Simulation summary

LAK with a full core hole on r2SCAN geometries predicts that an O atom (neighbours In at 2.07 Å (which has 5 O), In at 2.16 Å (5 O), In at 2.17 Å (5 O), In at 2.30 Å (5 O)) in a-InGaZnO (In:Ga:Zn = 3:2:1) (defect-free, quenched sample 6, 1 eV broadening, energy scale calibrated to ZnO's measured peak) (remark: such values missed their lab check; a learned potential made the glass) has an onset of the O K-edge absorption (where the cross-section reaches 0.25 Mb) of 531.68 eV, a centroid of the O K-edge absorption (over 528 to 548 eV) of 538.36 eV, a peak energy of the O K-edge absorption (1st of 2 peaks) of 532.9 eV and a peak energy of the O K-edge absorption (2nd of 2 peaks) of 538.3 eV. r²SCAN gives Mo on Zn's site in Zn4SeS3 (space group P-43m) (an ordered alloy) (remark: the spin is unsure) a local moment on the Mo atom (charge 0, in its PAW sphere) of 3.01 μB and a local moment on the Mo atom (charge -1, in its PAW sphere) of 3.55 μB. CCSD(T)//ωB97X-D3(BJ) gives the gas-phase insertion pathway from MoCl<sub>4</sub> + SiHCl to Mo(SiHCl<sub>2</sub>)Cl<sub>3</sub> (remark: the same calculation in ωB97M-V missed its lab check on transition metals' reaction enthalpies) a reaction enthalpy at 298 K of -209.9 kJ/mol. rev-vdW-DF2 on r2SCAN+rVV10 geometries gives the reaction Si-O + CH3OH → Si-OCH3 + H-O of one molecule with one Si-O bond in non-crystalline La<sub>2</sub>Si<sub>2</sub>O<sub>7</sub> (at one 1.63 Å bond picked for a low transition state and for a low product, with the attacked Si bonded to 4 O, and the leaving O to 1 Si and 2 La at angles of 100° and 130° to the bond) (remark: barely checked against measurements; a learned potential made the glass; other bonds change too; probably about 0.2 eV too low, to judge by coupled cluster on molecules; the search is unsure in glasses with a metal; the highest of 2 saddles; includes a lasting rearrangement of the glass) a transition-state energy (relative to the free gas and the empty glass) of 0.15 eV. PBEsol (partly with r2SCAN force constants) + T-matrix gives a hydrogen interstitial defect in cubic gallium monoarsenide (charge +1) (remark: not checked against measurements; the defect's scattering is probably a little low; a charged defect's resonance can depend on the cell's size; from a small supercell, whose images affect the defect strongly; rough, as an atom is too loosely held to be harmonic) a lowest resonant phonon-scattering frequency (sharp or broad, from the scattering phase shifts) of 1.5 THz. ωB97M-V/SMD//B3LYP-D4 predicts that F⁻-induced Ge–Si bond scission in the SiGe model cluster GeH<sub>2</sub>(SiH<sub>3</sub>)-SiH<sub>3</sub> in water (4 further explicit waters, etchant at 1 mol/L, direct path with no adduct) (remark: this method missed its lab check; ωB97M-V's barriers for Ge and SiGe are far above those from measured etch rates) has a Gibbs energy barrier at 25 °C (largest rise from the reactants or any minimum reached first) of 166.7 kJ/mol, a log10 of the Eyring rate per bond in s⁻¹ (25 °C, 1 mol/L of etchant) of -16.4 and a log10 of the second-order Eyring rate constant per bond in L mol⁻¹ s⁻¹ (25 °C, dilute limit) of -16.4. r2SCAN+rVV10 on rescaled r2SCAN geometries predicts that P trapped at a vacancy of W in WSi2 (space group I4/mmm) (P next to 7 Si and 1 W, including the vacancy's formation, P taken from P2 gas, removed W referred to the pure element) (remark: not checked against measurements; vacancy energies converge slowly with the cell's size in this crystal) has a solution energy (without zero-point energy) of 4.31 eV and a solution energy (with zero-point energy from r2SCAN) of 4.34 eV. G0W0@ωB97X-D3(BJ)//ωB97X-D3(BJ) gives gaseous Co(CO)2(NO)(py) (name: dicarbonyl(nitrosyl)(pyridine)cobalt) (remark: not checked against measurements; spin-contaminated) a binding energy of occupied level 25 (counted from the highest, with levels of like energy grouped) of 16.3 eV, a binding energy of occupied level 26 (counted from the highest, with levels of like energy grouped) of 16.9 eV, a binding energy of occupied level 27 (counted from the highest, with levels of like energy grouped) of 17.0 eV, a binding energy of occupied level 28 (counted from the highest, with levels of like energy grouped) of 18.5 eV, a binding energy of occupied level 29 (counted from the highest, with levels of like energy grouped) of 18.6 eV and a binding energy of occupied level 30 (counted from the highest, with levels of like energy grouped) of 18.8 eV. harmonic transition-state theory on rev-vdW-DF2 predicts that the reaction Ru(CH3)Cp(CO)2* → Ru(cyclo[CCHCHCHCH])(CH3)(CO)2* + H* on Ru(0001) precovered with 7.5 NH per nm² (1.59 nm² cell) (remark: this method missed its lab check on clean surfaces' barriers; the layer has a lower arrangement that the search missed; may be too fast, as any rise to the separated fragments isn't counted) has a log10 of the forward rate constant in s⁻¹ (200 °C) of 10.0, a log10 of the forward rate constant in s⁻¹ (300 °C) of 10.4, a log10 of the forward rate constant in s⁻¹ (400 °C) of 10.6 and a log10 of the reaction probability per collision from the gas (300 °C, if the layer doesn't block it) of 0.0. DD-r2SCAN predicts that Hf on In's site next to N on O's site in bixbyite In2O3 (space group Ia-3) (in its lowest form at each charge) (remark: not checked against measurements) has a lowest principal value of the elastic dipole (positive if it expands the crystal) (charge 0) of 0.3 eV, a middle principal value of the elastic dipole (positive if it expands the crystal) (charge 0) of 0.7 eV and a highest principal value of the elastic dipole (positive if it expands the crystal) (charge 0) of 1.9 eV. HSE06 on r2SCAN geometries gives cubic ZnS:Al (F-43m) with Al_Zn on 3.12% of Zn sites, 8.0×10²⁰ cm⁻³ (periodic array of neutral dopants, at the undoped r2SCAN lattice, no spin-orbit coupling) (remark: not checked against measurements) a shift of the valence band edge on doping (aligned at the host's cores) of -0.071 eV, a spectral weight kept by the valence band edge of 97 %, a share of the valence band edge on Al of 0.1 %, a shift of the conduction band edge on doping (aligned at the host's cores) of -0.145 eV, a spectral weight kept by the conduction band edge of 99 % and a share of the conduction band edge on Al of 1.7 %. r2SCAN on HSE06 geometries gives the complex formed by a copper-on-zinc substitution and a nitrogen-on-oxygen substitution in wurtzite zinc monoxide (space group #186) (charge -1, spin 1/2, about C3v symmetry, nucleus: N with 1 Cu at 1.87 Å and 3 Zn at 1.92 Å, part of the defect, 1.87 Å from the atom with the most spin) (remark: in a test radical the isotropic part was over 25% off the all-electron value) an isotropic ¹⁴N hyperfine coupling a of 24.8 MHz and an axial ¹⁴N hyperfine coupling b (A∥ = a + 2b) of 11.2 MHz. r2SCAN+rVV10 predicts that lanthanum-doped ZrO<sub>2</sub> in the polar Pca2_1 phase, La on 6.25% of cation sites with compensating V_O on 1.56% of O sites (clamped to the polar phase's (111) plane at -3% biaxial strain, in its own lowest orientation, one quasi-random Zr30La2O63 cell) (remark: not checked against measurements) has a calculated band gap (counting any defect levels) of 4.0 eV. PBE0-D3(BJ) on r2SCAN+rVV10 geometries gives one NO molecule in amorphous TiSi2O6 (at one cell's bottleneck, in a ring of 2 Ti, 4 Si and 6 O atoms, centred 1.88 Å from the nearest atom of the undisturbed glass, closest contact N to O 2.46 Å) (remark: not checked against measurements; a learned potential made the glass; the search can miss sites where the gas takes an electron or reacts; counted from a lower form of the glass) a barrier to diffusion (highest point of the easiest path through the glass, relative to the lowest site) of 1.11 eV. r²SCAN predicts that vacancy-mediated migration of rhodium in nickel monosilicide (space group #62) (on Ni's site, paired with a vacancy of Ni, axes b < a < c) (remark: this method missed its lab check) has an activation energy of diffusion at a fixed vacancy concentration of 2.61 eV. PBEsol ΔSCF on r2SCAN+rVV10 geometries gives a C atom (bonded to H, O and 2 C; one of 4 alike) of intact adsorbed Hf(OiPr)4 on surface-hydroxylated m-HfO<sub>2</sub>(-111) (2.3 OH_t and 2.3 OH_br per nm²) (coverage 0.57 per nm²) (remark: not checked against measurements) a core-level C 1s binding-energy shift (relative to C bonded to H, O and 2 C in gaseous Hf(OiPr)4) of -0.36 eV. rev-vdW-DF2 gives the band of the bend of OH bonded to Si (the higher in wavenumber of 2 such; one mode per cell) at the reacting site before the step O-Ru(EtCp)* + N2H4 → O-Ru(NHNH2)* + EtCpH (earlier: Ru(EtCp)(dmpd) binds at O-H and loses dmpd as Hdmpd; dmpd = 2,4-dimethylpentadienyl) on alpha-cristobalite SiO<sub>2</sub> (101) surface carrying 4.9 × 10¹⁴ single silanols/cm² (1.6 nm² cell) (remark: not checked against measurements) an infrared intensity (per cell, field normal to the surface) of 28 km/mol. r2SCAN+rVV10 with PBEsol's Born charges and ε∞ gives perovskite BaZrO3 with 1 In for Zr and 1 Nb for Zr in 8 formula units (lowest arrangement found, stress-free, space group P-1, pseudocubic axes a ≤ b ≤ c, single domain at 0 K and fixed strain) (remark: this method missed its lab check; its symmetry isn't settled) a mean static permittivity of 62.0, a static permittivity along a of 71.1, a static permittivity along b of 70.3 and a static permittivity along c of 44.5. DD-r2SCAN predicts that Mg on C's site next to Sn on C's site in C (space group Fd-3m) (in its lowest form at each charge) has a relaxation volume (charge -1, Fermi level at the valence band top) of 24.0 Å³, a relaxation volume (charge -1, Fermi level at the conduction band bottom) of 23.1 Å³, a slope of the formation energy with tensile biaxial strain in the (001) plane (charge -1, Fermi level at the valence band top, minimum over orientations) of -1331 meV/%, a slope of the formation energy with tensile biaxial strain in the (001) plane (charge -1, Fermi level at the valence band top, maximum over orientations) of -1208 meV/%, a slope of the formation energy with tensile strain under uniaxial stress along [110] (charge -1, Fermi level at the valence band top, minimum over orientations) of -967 meV/% and a slope of the formation energy with tensile strain under uniaxial stress along [110] (charge -1, Fermi level at the valence band top, maximum over orientations) of -350 meV/%. r²SCAN predicts that Se-doped InN (P63mc, 1.39% of N sites substituted, 4.5×10²⁰ cm⁻³) (periodic array of neutral dopants, at the undoped r2SCAN lattice, no spin-orbit coupling) (remark: not checked against measurements) has a Fermi level above the conduction band edge (undoped host with as many electrons in jellium) of 1.255 eV. HSE06 predicts that Au on Si's site next to interstitial Mn in diamond cubic Si (space group Fd-3m) (charge 0, spin 2, about Cs symmetry, nucleus: Si with 4 Si at 2.32 to 2.43 Å and 1 Mn at 2.50 Å, 2.5 Å from the atom with the most spin) (remark: sensitive to the k-mesh) has a net spin on the atom (in its Voronoi cell) of 0.057 electrons, a net s spin on the atom (in its PAW sphere) of -0.002 electrons, a net p spin on the atom (in its PAW sphere) of 0.010 electrons and a net d spin on the atom (in its PAW sphere) of 0.008 electrons. ωB97M-V//ωB97X-D3(BJ) gives the gas-phase dissociation Zr(OMe)4(SMe2)⁺ → Zr(OMe)3(SMe2) + OCH3⁺ (rearranged) (remark: not checked against measurements) a dissociation energy at 0 K of 4.11 eV. r2SCAN-D4//ωB97X-D3(BJ) gives an intermediate of the gas-phase ligand exchange InCl3 + BBr3 → InBrCl2 + BBr2Cl (singlet, with both the old and the new bonds) (remark: not checked against measurements) an enthalpy at 298 K relative to the separated reactants of -34.0 kJ/mol. HSE06 ΔSCF on r2SCAN+rVV10 geometries predicts that a C atom (in C4H12NSi; bonded to 2 H, N and C; one of 2 alike) of the adsorbed product of the step SiH2(NEt2)2 → SiH2(NEt2)* + NEt2* on bare Ge(100), with buckled dimers (p(2×2)) (coverage 0.78 per nm²) (remark: not checked against measurements; the product may have lower forms) has a core-level C 1s binding-energy shift (relative to C bonded to 2 H, N and C in gaseous SiH2(NEt2)2) of -0.93 eV. ωB97M-V/C-PCM//B3LYP-D4 predicts that water attack that cleaves the Hf–N bond of the oxidized hafnium nitride surface model HfF<sub>3</sub>-NH<sub>2</sub> in an aqueous medium (3 further explicit waters, in pure water, hydrolysis) (remark: this method missed its lab check; includes the metal's uptake of water; the metal may hold too few waters) has a Gibbs energy of the reactant complex relative to the separated reactants (25 °C) of -187.8 kJ/mol, a Gibbs energy of the transition state relative to the separated reactants (Hf-N breaks, 25 °C) of -144.7 kJ/mol and a Gibbs energy of the product complex relative to the separated reactants (25 °C) of -193.6 kJ/mol. DD-PBE0 on r2SCAN+rVV10 geometries predicts that anatase-phase TiO<sub>2</sub> in which 1 Al and 1 V replace Ti atoms in a cell of 16 formula units (lowest arrangement found, stress-free, space group Pm) (remark: not checked against measurements) has a calculated band gap of 3.2 eV. PBEsol ΔSCF on r2SCAN geometries predicts that the complex formed by a nitrogen-on-oxygen substitution and a sulfur-on-oxygen substitution in β-gallia (charge +1, on the O site with 3 Ga at 1.84 to 1.94 Å, atom: Ga with 5 O at 1.88 to 2.19 Å and 1 S at 2.31 Å, 2.3 Å from the defect) (remark: such values missed their lab check, which had only other elements) has a core-level Ga 2p binding-energy shift (relative to the same site in the perfect crystal) of 0.52 eV and a core-level Ga 2p binding-energy shift (relative to the mean over Ga's sites in the perfect crystal) of 0.45 eV. HSE06 on r2SCAN geometries predicts that a Zn atom (bonded to 5 O; to 4 O without the defect; 3.97 Å from the defect) at an O vacancy (charge +2; the missing O was bonded to 2 Ga and 1 Zn; nearest metals Ga at 2.0 Å, Ga at 2.1 Å, Zn at 2.5 Å, Ga at 3.3 Å and Ga at 3.4 Å) in amorphous ternary oxide containing gallium and zinc in a mole ratio of 1 to 1 (remark: such values missed their lab check; a learned potential made the glass) has a quadrupole coupling C_Q of ⁶⁷Zn of -27.1 MHz. r²SCAN predicts that one additional O atom incorporated in an amorphous NbN matrix (in one cell, at the most stable site, with nearby atoms Nb 2.16, Nb 2.20, Nb 2.25, Nb 2.33 Å away, without zero-point energy) (remark: not checked against measurements; a learned potential made the glass) has a solution energy at the most stable site (per atom, from triplet O2 gas) of -4.23 eV. r2SCAN+rVV10 on rev-vdW-DF2 geometries predicts that an ordered monolayer of the carboxylic acid C7H6O2 (R-COOH → RCOO* + H*, R = phenyl, H* on a surface anion) on bare tetragonal SrTiO3(001), SrO-ended (remark: not checked against measurements; a small difference, which magnifies errors) has a reaction energy per added molecule (on going from 2.20 to 3.30 per nm², negative if favourable) of -2.4 eV and a reaction energy per added molecule (on going from 3.30 to 4.95 per nm², negative if favourable) of -1.9 eV. optB86b-vdW gives a bilayer of HfSSe (S-Hf-Se from the bottom) on HfSSe (Se-Hf-S from the bottom) in AcB CbA stacking (sites lettered from the bottom, anions in capitals) (remark: not checked against measurements) a calculated band gap of 0.5 eV. DD-PBE0 + transition-state theory with r2SCAN prefactors gives hydrogen interstitial (H_i) in a-In-Ga-Zn-O with In:Ga:Zn = 5:1:3 (168-atom sample no. 5) (remark: a learned potential made the glass; the activation energy is too high, to judge by measurements) a log10 of the defect's diffusivity in cm²/s (charge +1, at 100 °C) of -21.7, a log10 of the defect's diffusivity in cm²/s (charge +1, at 200 °C) of -17.1, a log10 of the defect's diffusivity in cm²/s (charge +1, at 300 °C) of -14.2 and a log10 of the defect's diffusivity in cm²/s (charge +1, at 400 °C) of -12.0.